Calculated properties

CaNiPN (P4/nmm, tetragonal), (100) facet, film 5.4 angstroms in thickness / PBEsol+DMFT / largest lasting moment of a d shell in the paramagnet 0.029 μB / largest instantaneous moment of a d shell 0.729 μB / mass enhancement of the quasiparticles 1.022
Mo4SeS2Te5 (Cm) / GLLB-SC / theoretical band gap 0.70 eV
chalcopyrite zinc germanium phosphide, Pd_{Ge}, substitution level 1/8 / HSE06 / theoretical widest gap near the Fermi level 0.984 eV / theoretical gap between filled and empty levels 0.000 eV; vs lab value: undoped ZnGeP2 (chalcopyrite, I-42d): band gap = 2.2 eV (0 K, direct)
Ruddlesden-Popper strontium orthotitanate, Na_{Ti}, substitution level 1/5 / r²SCAN / net spin moment of the cell 3 μB / largest spin moment on one atom 0.732 μB
CuSiO3 (P21/m), Co substituting for Cu, 1 in 6 / rev-vdW-DF2 (remark: not the ground state) / net spin moment of the cell 6 μB / largest spin moment on one atom 1.270 μB
V6AuSi (Pm-3), neutral Au-on-V antisite, 32-atom cell / r²SCAN (remark: doubtful) / mean outward shift of the defect site's first shell of neighbours 0.044 Å / largest shift of a host atom 0.205 Å
V3S4 (trivanadium tetrasulfide) (C2/m, monoclinic) / SCAN+rVV10 (remark: not the ground state) / theoretical band gap 0.00 eV
chalcopyrite zinc germanium arsenide, Ir_{Zn}, substitution level 1/8 / r²SCAN / lattice constant a 5.702 Å / lattice constant c 11.11 Å / mean distance from the doped site to its 4 nearest neighbours 2.355 Å / change in volume per atom 0.177 %
ZrF4 (Ccce), sheet, 2 layers / rVV10 / electron effective mass 2.61 electron masses
cubic perovskite SrFeO3 (Pm-3m), Ge substituting for Fe, 12.5% Ge / v2-sregTM / density of states within about 0.4 eV of the Fermi level 0.243 states/eV per atom / spin polarisation near the Fermi level -16.61 % / net spin moment of the cell 24.79 μB / largest spin moment on one atom 3.113 μB
full-Heusler MnCo2Al / GGA-PBEsol / density of states within about 0.4 eV of the Fermi level 0.716 states/eV per atom / spin polarisation near the Fermi level 68.55 % / largest spin moment on one atom 2.589 μB
La7YGe3Se5 (R3m) / GGA-PBEsol / density 6.260 g/cm³ / mean distance to the nearest neighbour 2.989 Å / lattice constant a 8.572 Å / lattice constant c 20.93 Å / mean distance from La to its 6 nearest neighbours 3.037 Å / mean distance from Y to its 6 nearest neighbours 2.970 Å
La5Si3O (Fmmm, orthorhombic), Sb_{Si} (9-fold site), substitution level 1/12 / GGA-PBEsol / substitution energy -0.69 eV
AgRhF5 (C2/c) / GGA-PBEsol / density of states within about 0.4 eV of the Fermi level 0.693 states/eV per atom / spin polarisation near the Fermi level -33.78 % / largest spin moment on one atom 0.400 μB
VRu4Ge3 (I4/mmm, tetragonal), Va_{Ru}^{×}, 32-atom supercell, referenced to the pure elements / GGA-PBEsol / formation energy 0.91 eV
Hf3Se (Cmcm), (010) surface, 10.2 Å film / N12 / work function 3.52 eV